Computed values

ScAsTe [P4/nmm] was studied in PET-MAD-S 1.6 (machine-learned potential), where its shear modulus (Hill average) equals 36.74 GPa, its Young's modulus (Hill average) equals 93.46 GPa, its elastic constant C11 equals 125.4 GPa, its elastic constant C12 equals 62.27 GPa, its elastic constant C13 equals 43.32 GPa and its elastic constant C33 equals 84.97 GPa.
Within MACE-MPA-0 (machine-learned potential), Co3Cu4 [R3, No. 146] is found to have a shear modulus (Hill average) of 67.73 GPa, a Young's modulus (Hill average) of 176.8 GPa, an elastic constant C11 of 265.4 GPa, an elastic constant C12 of 106.4 GPa, an elastic constant C13 of 84.92 GPa and an elastic constant C33 of 280.0 GPa.
AgCuAlGaSe4 [Pm] was studied in PET-MAD-S 1.6 (machine-learned potential), where its shear modulus (Hill average) equals 22.32 GPa, its Young's modulus (Hill average) equals 59.66 GPa, its highest zone-centre vibration of the computed cell equals 370.2 cm⁻¹, its energy of mixing from AgCuAl2Se4 and AgCuGa2Se4 in the Amm2 structure equals -0.084 meV/atom, its Poisson's ratio (Hill average) equals 0.337 and its longitudinal speed of sound in a polycrystal equals 4.164 km/s.
BaSr2CaSb2O [I4mm, No. 107] was studied in HSE06, where its shear modulus (Hill average) equals 23.95 GPa, its Young's modulus (Hill average) equals 58.86 GPa, its elastic constant C11 equals 81.23 GPa, its elastic constant C12 equals 21.86 GPa, its elastic constant C13 equals 21.36 GPa and its elastic constant C33 equals 45.59 GPa.
Within MACE-MPA-0 (machine-learned potential), BeCd3Te4 [I-42m, No. 121] is found to have a shear modulus (Hill average) of 15.00 GPa, a Young's modulus (Hill average) of 40.01 GPa, an elastic constant C11 of 51.82 GPa, an elastic constant C12 of 33.82 GPa, an elastic constant C13 of 34.51 GPa and an elastic constant C33 of 51.25 GPa.
BaBePH [P3m1, No. 156] was studied in r²SCAN, where its shear modulus (Hill average) equals 45.54 GPa, its Young's modulus (Hill average) equals 109.6 GPa, its elastic constant C11 equals 122.9 GPa, its elastic constant C12 equals 27.87 GPa, its elastic constant C13 equals 34.72 GPa and its elastic constant C33 equals 114.4 GPa.
Zr4Co [Ibam, No. 72] was studied in PET-OMat-S (machine-learned potential), where its shear modulus (Hill average) equals 25.31 GPa, its Young's modulus (Hill average) equals 69.62 GPa, its Poisson's ratio (Hill average) equals 0.375, its longitudinal speed of sound in a polycrystal equals 4.311 km/s, its transverse speed of sound in a polycrystal equals 1.928 km/s and its elastic Debye temperature equals 236.0 K.
BaCaCuN [Cmcm] was studied in r²SCAN, where its shear modulus (Hill average) equals 24.82 GPa, its Young's modulus (Hill average) equals 62.46 GPa, its Poisson's ratio (Hill average) equals 0.259, its longitudinal speed of sound in a polycrystal equals 4.108 km/s, its transverse speed of sound in a polycrystal equals 2.345 km/s and its elastic Debye temperature equals 271.0 K.
Within PET-OMat-S (machine-learned potential), TiVAl2 [I4/mmm] is found to have a shear modulus (Hill average) of 68.07 GPa, a Young's modulus (Hill average) of 176.6 GPa, an elastic constant C11 of 192.3 GPa, an elastic constant C12 of 147.5 GPa, an elastic constant C13 of 113.9 GPa and an elastic constant C33 of 178.7 GPa.
Within PET-OMAD-S (machine-learned potential), HfTiMoPd [P4mm] is found to have a shear modulus (Hill average) of 49.63 GPa, a Young's modulus (Hill average) of 134.5 GPa, an elastic constant C11 of 211.5 GPa, an elastic constant C12 of 134.3 GPa, an elastic constant C13 of 115.2 GPa and an elastic constant C33 of 237.1 GPa.
Within PET-OMat-S (machine-learned potential), Au4InSb3 [Cm, No. 8] is found to have a shear modulus (Hill average) of 18.15 GPa, a Young's modulus (Hill average) of 50.34 GPa, a highest zone-centre vibration of the computed cell of 129.7 cm⁻¹, a Poisson's ratio (Hill average) of 0.387, a longitudinal speed of sound in a polycrystal of 2.922 km/s and a transverse speed of sound in a polycrystal of 1.257 km/s.
HgZn3S3Te [P3m1] was studied in PET-OMat-S (machine-learned potential), where its shear modulus (Hill average) equals 22.69 GPa, its Young's modulus (Hill average) equals 59.67 GPa, its elastic constant C11 equals 81.70 GPa, its elastic constant C12 equals 39.16 GPa, its elastic constant C13 equals 34.06 GPa and its elastic constant C33 equals 108.9 GPa.
Within SG4, Pb2CdSnTe4 [P2/m] is found to have a shear modulus (Hill average) of 21.58 GPa, a Young's modulus (Hill average) of 56.41 GPa and a Poisson's ratio (Hill average) of 0.307.
In3AlGa3P2As5 [Cm, No. 8] was studied in PBEsol, where its shear modulus (Hill average) equals 36.27 GPa, its Young's modulus (Hill average) equals 92.02 GPa, its highest zone-centre vibration of the computed cell equals 411.3 cm⁻¹, its energy of mixing from In3Al4P2As5 and In3Ga4P2As5 in the Cm structure equals 0.456 meV/atom, its Poisson's ratio (Hill average) equals 0.269 and its Vickers hardness (empirical estimate) equals 5.477 GPa.
CsTiTe2 [C2/c, No. 15] was studied in r²SCAN, where its shear modulus (Hill average) equals 5.79 GPa, its Young's modulus (Hill average) equals 15.01 GPa, its largest spin moment on one atom equals 0.969 μB, its Poisson's ratio (Hill average) equals 0.296, its longitudinal speed of sound in a polycrystal equals 2.174 km/s and its transverse speed of sound in a polycrystal equals 1.171 km/s.
AlS [Pnnm, No. 58] was studied in PET-MAD-S 1.6 (machine-learned potential), where its shear modulus (Hill average) equals 22.14 GPa, its Young's modulus (Hill average) equals 55.67 GPa, its Poisson's ratio (Hill average) equals 0.257, its longitudinal speed of sound in a polycrystal equals 5.623 km/s, its transverse speed of sound in a polycrystal equals 3.215 km/s and its elastic Debye temperature equals 374.6 K.
Within Stillinger-Weber (force field), Cd3Hg4STe6 [Cm, No. 8] is found to have a shear modulus (Hill average) of 17.81 GPa, a Young's modulus (Hill average) of 47.18 GPa, a Poisson's ratio (Hill average) of 0.325, a longitudinal speed of sound in a polycrystal of 3.111 km/s, a transverse speed of sound in a polycrystal of 1.585 km/s and an elastic Debye temperature of 165.8 K.
CaPd4Ge2 [P42/mnm, No. 136] was studied in PET-OMat-S (machine-learned potential), where its shear modulus (Hill average) equals 35.54 GPa, its Young's modulus (Hill average) equals 96.62 GPa, its elastic constant C11 equals 142.1 GPa, its elastic constant C12 equals 91.44 GPa, its elastic constant C13 equals 103.7 GPa and its elastic constant C33 equals 152.9 GPa.
VFe2Pd2Pt4 [Cm, No. 8] was studied in MACE-MPA-0 (machine-learned potential), where its shear modulus (Hill average) equals 83.20 GPa, its Young's modulus (Hill average) equals 220.4 GPa, its highest zone-centre vibration of the computed cell equals 253.3 cm⁻¹, its energy of mixing from VFe2Pd6 and VFe2Pt6 in the Fmmm structure equals -11.05 meV/atom, its Poisson's ratio (Hill average) equals 0.324 and its longitudinal speed of sound in a polycrystal equals 4.669 km/s.
Within PET-OMat-S (machine-learned potential), MnFe2CoNi2 [P4mm, No. 99] is found to have a shear modulus (Hill average) of 93.28 GPa, a Young's modulus (Hill average) of 227.3 GPa, an elastic constant C11 of 296.1 GPa, an elastic constant C12 of -6.19 GPa, an elastic constant C13 of 100.3 GPa and an elastic constant C33 of 235.7 GPa.
Within MACE-MPA-0 (machine-learned potential), Mo2WPt6Ni3 [Cmmm, No. 65] is found to have a shear modulus (Hill average) of 95.50 GPa, a Young's modulus (Hill average) of 252.4 GPa, a highest zone-centre vibration of the computed cell of 204.9 cm⁻¹, a Poisson's ratio (Hill average) of 0.322, a longitudinal speed of sound in a polycrystal of 4.703 km/s and a transverse speed of sound in a polycrystal of 2.412 km/s.
Within PET-MAD-S 1.6 (machine-learned potential), Au2AgZn [P4/mmm] is found to have a shear modulus (Hill average) of 21.60 GPa, a Young's modulus (Hill average) of 60.70 GPa, an elastic constant C11 of 119.9 GPa, an elastic constant C12 of 96.94 GPa, an elastic constant C13 of 99.85 GPa and an elastic constant C33 of 123.0 GPa.
Within SevenNet-0 (machine-learned potential), CsSr2O6I [R3, No. 146] is found to have a shear modulus (Hill average) of 25.20 GPa, a Young's modulus (Hill average) of 66.10 GPa, an elastic constant C11 of 106.8 GPa, an elastic constant C12 of 51.45 GPa, an elastic constant C13 of 36.38 GPa and an elastic constant C33 of 76.29 GPa.
FrPbBi [Imm2, No. 44] was studied in PBEsol, where its shear modulus (Hill average) equals 6.72 GPa, its Young's modulus (Hill average) equals 16.99 GPa, its Poisson's ratio (Hill average) equals 0.264, its longitudinal speed of sound in a polycrystal equals 1.559 km/s, its transverse speed of sound in a polycrystal equals 0.883 km/s and its elastic Debye temperature equals 84.74 K.